Computed values

According to r2SCAN+rVV10, glassy HfZrOxNy (Hf:Zr = 65:35, O:N = 60:40) (remark: a learned potential made the glass) has a density of 8.419 g/cm³, a Young's modulus of 159 GPa, a mean coordination of the cations of 6.05, a mean bond length of 2.143 Å and a formation energy of -2.85 eV/atom.
At the r2SCAN+rVV10 level, glassy Ge0.2As0.26Se0.54 (remark: a learned potential made the glass) shows a density of 4.294 g/cm³, a Young's modulus of 18.0 GPa, a mean coordination of 2.67, a mean bond length of 2.415 Å and a formation energy of -0.107 eV/atom.
According to r2SCAN, amorphous Co62B21Fe17 (remark: a learned potential made the glass) has a density of 8.102 g/cm³, a mean coordination of 12.2, a mean bond length of 2.411 Å and a formation energy of 0.00929 eV/atom.
At the r2SCAN+rVV10 level, glassy Sb0.23Se0.37S0.4 (remark: a learned potential made the glass) shows a density of 4.052 g/cm³, a Young's modulus of 15.9 GPa, a mean bond length of 2.440 Å and a formation energy of -0.0433 eV/atom.
At the r2SCAN+rVV10 level, glassy Ta0.55Hf0.45O2.275 (remark: a learned potential made the glass) shows a density of 8.317 g/cm³, a Young's modulus of 113 GPa, a mean coordination of the cations of 5.96, a mean bond length of 2.026 Å and a formation energy of -3.32 eV/atom.
According to r2SCAN+rVV10, glassy Sn0.44Al0.34In0.22O1.72 (remark: a learned potential made the glass) has a density of 5.656 g/cm³, a Young's modulus of 134 GPa, a mean coordination of the cations of 5.39, a mean bond length of 2.015 Å and a formation energy of -2.21 eV/atom.
According to a learned potential, amorphous Si72Y17Sc11 oxynitride with 30% N has a density of 3.196 g/cm³, a number density of 77.28 atoms/nm³ and a mean coordination of the cations of 4.571.
At the r2SCAN+rVV10 level, glassy Bi0.5Pb0.36Zr0.14O1.39 (remark: a learned potential made the glass) shows a density of 7.719 g/cm³, a Young's modulus of 35.4 GPa, a mean coordination of the cations of 4.77, a mean bond length of 2.265 Å and a formation energy of -1.64 eV/atom.